Calculated properties

TaW2Ru [No. 216]; PET-OMAD-S (machine-learned potential); volume: 16 Å³/atom
YOs2GeAs [No. 107]; HSE06; volume: 18 Å³/atom
Co3NiSi8 [No. 221], +4.5% (110) biaxial strain; PBEsol; volume: 13 Å³/atom
ordered In0.75Al0.25P0.5As0.5 [No. 5]; vdW-DF3-opt1; volume: 25 Å³/atom
CaCu2O4 [No. 88]; r2SCAN; volume: 11 Å³/atom
W2MoSi6 [No. 69]; PET-OMAD-S (machine-learned potential); volume: 13 Å³/atom
anti-CdI2-type dititanium oxide, +2% strain applied along the [1-100] axis; SevenNet-l3i5 (machine-learned potential); volume: 12 Å³/atom
YGa4N5 [No. 87]; r2SCAN; volume: 11 Å³/atom